DFT results

When Sr2Pd3PtSb4 (space group P-4m2, tetragonal) is calculated with r2SCAN meta-GGA, the wavelength (dip in reflectance) is 420 nm and the reflectance (dip in reflectance) is 30 %.